Calculations on the point defect Cd_Al in rhombohedral Al₂LaO₆Y in R32 (1/8 substitution) with PBEsol yield a total magnetic moment per cell of 0.999 μB and a maximum local spin moment of 0.104 μB. Calculations on a (110)-oriented surface of body-centered cubic tungsten (8.9 Å thick layer) with WC yield a density of states within about 0.2 eV of the Fermi energy of 0.745 states/eV per atom. Calculations on LiMg3Ag4 in Im-3m with PET-OMat-S (machine-learned potential) yield a formation energy from the elements of -0.25 eV atom⁻¹. Calculations on the point defect V_Te⁰ (site 2 of 2) in monoclinic Ge₃STe₂ in Cm (24-atom host supercell, chemical potentials taken from the elemental phases) with SCAN (remark: doubtful: it includes the strain energy of another functional's geometry) yield a formation energy of 2.11 eV. Calculations on a (112̄0)-oriented surface of wurtzite indium(III) antimonide (4.7 Å thick layer) with HSE06 yield an electron affinity of 3.41 eV. In the lab, InSb (F-43m) shows an electron affinity of 4.59 eV (300 K). With LAK, we obtain for rhombohedral B₂NP in R3m an electron band mass of 0.42 m_0. Calculations on a (010)-oriented surface of gudmundite (FeSSb) (5.8 Å thick layer) with LDA (remark: doubtful: the gap is so narrow that the bands may be crossed or inverted) yield a calculated direct gap Eg,dir of 0.214 eV. Calculations on the point defect Hᵢ⁰ in rhombohedral ordered Rb₀.₅K₀.₅H in R3̄m (28-atom simulation cell) with LDA yield a total magnetic moment per cell of 1 μB and a maximum local spin moment of 0.033 μB.